First-principles data

We ran MS0 on a sheet of Ge2SeTe (+3% uniaxial strain along a shortest lattice vector, other dimensions held) and found that its hole mass (harmonic mean over directions) is 0.212 m_e, its energy relative to the unstrained cell is 3.150 meV/atom and its uniaxial stress, positive in tension is 1.196 N/m.
When ordered CdS0.25Te0.75 (P-43m) is calculated with DFT-r2SCAN, the hole mass (harmonic mean over directions) is 0.224 m_e.
When Mg2Zn5S5Se2 (Cm) is calculated with DFT-r2SCAN, the hole mass (harmonic mean over directions) is 0.494 m_e and the median energy of the optical transitions is 6.680 eV.
We ran DFT-PBEsol on Ba2TiO4 (I4/mmm) and found that its hole mass (harmonic mean over directions) is 1.252 m_e.
When ordered AlGaS2.5Se0.5 (C2) (biaxial ε∥ = -0.75%, (001) plane) is calculated with DFT-PBEsol, the hole mass (harmonic mean over directions) is 0.603 m_e, the energy relative to the unstrained cell is 1.375 meV/atom and the mean in-plane stress, positive in tension is -1.524 GPa.
We ran rVV10 on C16H4F10N4 (P-1) (remark: doubtful) and found that its hole mass (harmonic mean over directions) is 2.795 m_e.
When Y5InN6 (P2/m) is calculated with TPSS, the hole mass (harmonic mean over directions) is 0.415 m_e.
When FrAgSnCl2F4 (C2) (-0.8% biaxial strain in the (001) plane) is calculated with DFT-HSE06 (remark: doubtful), the hole mass (harmonic mean over directions) is 5.588 m_e.
When Li2TlAsS4 (I-42m) (biaxial ε∥ = +1%, (100) plane) is calculated with DFT-r2SCAN (remark: doubtful), the hole mass (harmonic mean over directions) is 0.738 m_e.
When CaC2N2S2 (C2/c) is calculated with DFT-r2SCAN (remark: doubtful), the hole mass (harmonic mean over directions) is 1.240 m_e.
We ran r²SCAN-L on CS14 (R-3m) and found that its hole mass (harmonic mean over directions) is 3.305 m_e.
When ordered Cs1.5Rb0.5O (P-4m2) is calculated with r²SCAN+rVV10, the hole mass (harmonic mean over directions) is 2.365 m_e.
When ordered Sr0.8Ba0.2S (I4/mmm) is calculated with TASK, the hole mass (harmonic mean over directions) is 0.661 m_e.
We ran DFT-r2SCAN on Sr2CaGa2P4 (P1) (+1.5% axial strain along [100] at fixed cross-section) and found that its hole mass (harmonic mean over directions) is 0.356 m_e.
When C4H6N4O3S2 (P-1) (at 1 gigapascals) is calculated with rVV10 (remark: doubtful), the hole mass (harmonic mean over directions) is 4.972 m_e.
When C14H18Ag2Cl4N2 (C2/m) (biaxial ε∥ = +3%, (001) plane) is calculated with r²SCAN+D3(BJ) (remark: doubtful), the hole mass (harmonic mean over directions) is 3.369 m_e.
When KCN (R3m) (at 10 gigapascals) is calculated with DFT-PBEsol (remark: doubtful), the hole mass (harmonic mean over directions) is 2.840 m_e.
When PbHg3SSe3 (P3m1) is calculated with DFT-r2SCAN, the hole mass (harmonic mean over directions) is 0.335 m_e.
When ordered CsAl0.5In0.5C2O6 (P-1) is calculated with rMS-RPBEl (remark: doubtful), the hole mass (harmonic mean over directions) is 5.735 m_e.
We ran SCAN+rVV10 on TlLiZnS2 (I-4m2) and found that its hole mass (harmonic mean over directions) is 0.464 m_e.
When SbAs3S4Te2 (Cm) is calculated with DFT-PBEsol, the hole mass (harmonic mean over directions) is 0.521 m_e.
We ran rVV10 on C18H14O2Se2 (P-1) (biaxial ε∥ = +1.5%, (001) plane) and found that its hole mass (harmonic mean over directions) is 1.269 m_e, its energy relative to the unstrained cell is 0.274 meV/atom and its mean in-plane stress, positive in tension is 0.254 GPa.
We ran rVV10 on C7H9NO2S (P1) (biaxial ε∥ = +1.5%, (100) plane) (remark: doubtful: the cell isn't fully relaxed) and found that its hole mass (harmonic mean over directions) is 3.327 m_e, its energy relative to the unstrained cell is 0.254 meV/atom and its mean in-plane stress, positive in tension is 0.384 GPa.
When parawollastonite-type CdSiO3 (+2% axial strain along [010] at fixed cross-section) is calculated with DFT-r2SCAN (remark: doubtful), the hole mass (harmonic mean over directions) is 3.106 m_e.
We ran MS0 on HfO3 (Cmcm) (+1% biaxial strain parallel to (010), zero out-of-plane strain) (remark: doubtful) and found that its hole mass (harmonic mean over directions) is 3.556 m_e.
When ordered Ba0.5Ca0.5Se0.5Te0.5 (R3m) is calculated with DFT-r2SCAN, the hole mass (harmonic mean over directions) is 0.467 m_e.
We ran DFT-PBEsol on ordered In0.6Al0.4P0.6As0.4 (R3m) (biaxial ε∥ = -1.2%, (0001) plane) and found that its hole mass (harmonic mean over directions) is 0.173 m_e, its energy relative to the unstrained cell is 3.248 meV/atom and its mean in-plane stress, positive in tension is -1.784 GPa.
When Sr2PbS3 (Immm) is calculated with GLLB-SC, the hole mass (harmonic mean over directions) is 0.516 m_e.
When ordered Ga0.2Al0.8As (I-4m2) (+2% axial strain along [110] at fixed cross-section) is calculated with r²SCAN+rVV10, the hole mass (harmonic mean over directions) is 0.240 m_e.
When SiO2 (P6322) is calculated with optB86b-vdW, the hole mass (harmonic mean over directions) is 1.724 m_e.
When ordered Cs2NaSb0.5P0.5 (P-6m2) is calculated with DFT-HSE06 (remark: doubtful), the hole mass (harmonic mean over directions) is 0.868 m_e.
When CdGa2SiO6 (R3) is calculated with DFT-PBEsol (remark: doubtful), the hole mass (harmonic mean over directions) is 2.082 m_e.